the selenium impurity in an open-volume site of an amorphous Ti0.50(Si,Ge)0.50 contact film on Si0.5Ge0.5 (site 1, coordination shell 2 Ti + 4 Ge + 3 Si, wide-cell sample 3) was studied in HSE06 + SOC, where its E_seg relative to the bulk equals -1.76 eV and its change in electron Schottky barrier height equals -0.116 eV.
P substituting for Si in plane 5 (site 1, 4 Si neighbors) at the a-Ti0.33Si0.67/Si interface, sample 1 was studied in HSE06 + SOC, where its E_seg relative to the bulk equals -0.52 eV and its change in electron Schottky barrier height equals -1.149 eV.